Simulation summary

Be$_{2}$Se$_{4}$TeZn$_{3}$ (R3m), (11$\bar{2}$0) biaxial strain, ε = -1% by GGA-PBEsol => calculated band-gap energy 1.55 eV
SSr$_{2}$Te (P4/mmm) by vdW-DF3-opt1 => mean atomic volume 31.6 Å^3/atom
WC-type SeZr (P$\bar{6}$m2) by WC => mean atomic volume 19.8 Å^3/atom
Ga$_{3}$NP$_{2}$ (Imm2) by GGA-PBEsol => calculated direct band gap 0.298 eV